Simulation summary

optB88-vdW gives the Ta2WSi2 (100) surface (P4/mbm) (slab thickness = 13.1 Å) a vacuum work function of 4.72 eV. DFT-PBEsol gives the La3Al4Ge2 (010) surface (C2/m) (slab thickness = 6.5 Å) a vacuum work function of 3.88 eV. vdW-DF-cx predicts that the Pt2NiSi4 (11-20) surface (R-3m) (slab thickness = 9.4 Å) has a vacuum work function of 5.03 eV. r2SCAN+rVV10 gives the BaNiSn2 (11-20) surface (R-3m) (slab thickness = 4.3 Å) a vacuum work function of 3.32 eV. DFT-r2SCAN gives the RhAuIn4 (101) surface (P4/mmm) (slab thickness = 7.4 Å) a vacuum work function of 4.13 eV. BLYP predicts that the SrLaO4 (010) surface (Cm) (slab thickness = 6.1 Å) has a vacuum work function of 3.69 eV. DFT-HSE06 predicts that the ZrMoN2 (010) surface (Pnma) (slab thickness = 4.5 Å) has a vacuum work function of 3.77 eV. DFT (LDA) predicts that a (100)-cut slab of Tc2P3 (thickness ≈ 10 Å, Sb substituted for the outermost P) has a vacuum work function of 4.67 eV.